Calculated properties

## C16H30Si2 (space group P-1), at 0.5 GPa
r²SCAN+D4 results
m_h* (harmonic average over directions): 2.811 mₑ